Computed values

- PdIn in Pm-3m, (110) surface: learned potential, on a structure that it relaxed and DFT didn't C adsorption energy from a machine-learned potential (structure relaxed with the same potential) 4.47 eV, adsorption energy E_ads of CH3 (structure optimized and energy computed with a machine-learning interatomic potential) 1.14 eV, ΔE_C* − ΔE_CH3* (ML potential, structure optimized with the same potential) 3.32 eV
- LaIr2Sn2(100) slab in P4/nmm: learned potential, on a structure that it relaxed and DFT didn't C adsorption energy from a machine-learned potential (structure relaxed with the same potential) 2.07 eV, adsorption energy E_ads of CH3 (structure optimized and energy computed with a machine-learning interatomic potential) 0.16 eV, ΔE_C* − ΔE_CH3* (ML potential, structure optimized with the same potential) 1.91 eV
- Pd2In3 in P-3m1, (01-11) surface: learned potential, on a structure that it relaxed and DFT didn't C adsorption energy from a machine-learned potential (structure relaxed with the same potential) 4.62 eV, adsorption energy E_ads of CH3 (structure optimized and energy computed with a machine-learning interatomic potential) 0.78 eV, ΔE_C* − ΔE_CH3* (ML potential, structure optimized with the same potential) 3.84 eV
- TaIr3Sn5(0001) slab in P3m1: PET-MAD, on a structure that it relaxed and DFT didn't C adsorption energy from a machine-learned potential (structure relaxed with the same potential) 3.77 eV, O adsorption energy from a machine-learned potential (structure relaxed with the same potential) 1.04 eV, E_ads(C) − E_ads(O) (MLIP relaxation and energies) 2.72 eV
- MgPtGa(100) slab in Pnma: learned potential, on a structure that it relaxed and DFT didn't C adsorption energy from a machine-learned potential (structure relaxed with the same potential) 3.60 eV, O adsorption energy from a machine-learned potential (structure relaxed with the same potential) -0.14 eV, E_ads(C) − E_ads(O) (MLIP relaxation and energies) 3.73 eV